Computed values

Ge9Si (I-4), neutral Ge-on-Si antisite, 40-atom cell
functional: GFN1-xTB (tight binding)
calculated gap between filled and empty levels: 0.000 eV

monoclinic ordered Mn4OsSi0.5Ge0.5 (C2/m, monoclinic)
functional: r2SCAN+rVV10
magnetic moment: 2.27 μB/atom

rhombohedral ordered Cd0.4Zn0.6S0.2Se0.8 (R3m, rhombohedral), neutral Zn vacancy defect (site 1 of 3), 30-atom host supercell, chemical potentials taken from the elemental phases
functional: DFT (r2SCAN)
formation energy: 3.75 eV

epsilon-indium monoselenide, Au replacing In (site 2 of 2), 1 of 16 replaced
functional: DFT (LDA)
remark: doubtful: it includes the strain energy of another functional's geometry
substitution energy: 1.67 eV

tetragonal Ni5Cu4 (I4/mmm, tetragonal)
functional: EAM (force field)
elastic constant C44: 109.8 GPa
Poisson's ratio (Hill average): 0.279
longitudinal speed of sound in a polycrystal: 5.280 km/s
transverse speed of sound in a polycrystal: 2.922 km/s
elastic Debye temperature: 432.1 K

rock-salt scandium nitride (Fm-3m, cubic)
functional: M06-SX
calculated band gap: 1.16 eV
experimental value: band gap = 0.9 eV

NaAgCdSe2 (P3m1)
functional: DFT (r2SCAN)
remark: doubtful: the gap is so narrow that the bands may be inverted
electron effective mass: 0.10 m_e

tetragonal Nb2Cu(101) (I4/mcm, tetragonal), 13.3 Å thick layer
functional: optB86b-vdW
density of states within about 0.2 eV of the Fermi level: 1.164 states/eV per atom